DFT results

According to r²SCAN on HSE06 geometries, the boron-nitrogen pair (B_N–N_B) in h-boron nitride (at the measured lattice, charge +1, spin 1/2, about Cs symmetry, nucleus: N with 1 N at 1.34 Å and 2 B at 1.45 to 1.54 Å, with the most spin) (remark: the sign means little, as η is near 1) has a quadrupole coupling eQVzz/h of ¹⁴N of 3.20 MHz.
According to r²SCAN on HSE06 geometries, the lithium-hydrogen pair (Li_Al–Hᵢ) in 2H-aluminium nitride (charge 0, spin 1/2, about Cs symmetry, nucleus: N with 4 Al at 1.88 to 1.90 Å, 2.9 Å from the atom with the most spin, mean of 2 alike) has a quadrupole coupling eQVzz/h of ¹⁴N of 0.20 MHz and a net spin on the atom (in its Voronoi cell) of 0.049 electrons.
According to r²SCAN on HSE06 geometries, the silicon-silicon pair (Si_N–Si_N) in β-trisilicon tetranitride (charge +1, spin 1/2, on the N site with 3 Si at a mean 1.73 Å and the N site with 3 Si at a mean 1.73 Å, about C3 symmetry, nucleus: N with 3 Si at 1.78 Å, 2.94 Å from the atom with the most spin) (remark: this charge is never the stable one) has a quadrupole coupling eQVzz/h of ¹⁴N of -1.51 MHz and a net spin on the atom (in its Voronoi cell) of 0.057 electrons.